ωB97X-D3(BJ) predicts that gaseous La(SiH3)3⁻ (doublet, anion of: tris(silyl)lanthanum) has a minimum center–ligand bond length r(La–Si) of 2.904 angstrom, a center-to-ligand d_max(La–Si) of 3.079 angstrom, a min ∠Si-La-Si of 114 degrees and a largest angle subtended at La by two Si atoms of 123 degrees.

ωB97X-D3(BJ) gives gaseous La(SiH3)3 (name: tris(silyl)lanthanum) a minimum center–ligand bond length r(La–Si) of 2.850 angstrom, a center-to-ligand d_max(La–Si) of 2.987 angstrom, a min ∠Si-La-Si of 117 degrees and a largest angle subtended at La by two Si atoms of 119 degrees.